First-principles data

## CLu(331) slab [Fm-3m, no. 225]
r2SCAN meta-GGA results
surface energy: 0.7 J/m²

## Fe4N [I4/mmm], (101) surface
r2SCAN meta-GGA results
surface energy: 2.2 J/m²

## O₈PbTh₃(111) slab [P4/nbm, no. 125]
r2SCAN meta-GGA results
surface energy: 1.1 J/m²

## Cs₂Ge₃Hf₃O₁₆RbSb(20-1) slab [Cm, no. 8]
r2SCAN meta-GGA results
surface energy: 0.8 J/m²

## Al₂As₄CdIn₄Se₄(100) slab [I-4m2, no. 119]
r²SCAN+rVV10 results
remark: may be polar
surface energy: 0.7 J/m²

## BaCrCsN₃(001) slab [Cmce, no. 64], without spin polarization
r2SCAN meta-GGA results
surface energy: 0.3 J/m²

## CaPo(10-10) slab [P6₃/mmc, no. 194]
r2SCAN meta-GGA results
surface energy: 0.5 J/m²

## spinel MgS₄Sc₂(210) slab
r2SCAN meta-GGA results
surface energy: 0.8 J/m²

## B₈Co₂LiU(102) slab [Pmc2₁, no. 26]
r2SCAN meta-GGA results
surface energy: 2.2 J/m²

## B₂C₂Hf₃(10-14) slab [R-3m, no. 166]
r2SCAN meta-GGA results
surface energy: 2.7 J/m²

## Zr6ReOs2 [I4/mmm], (001) surface
r2SCAN meta-GGA results
surface energy: 1.4 J/m²

## ZnAl2SiN4 [Pmn21], (010) surface
r2SCAN meta-GGA results
surface energy: 2.2 J/m²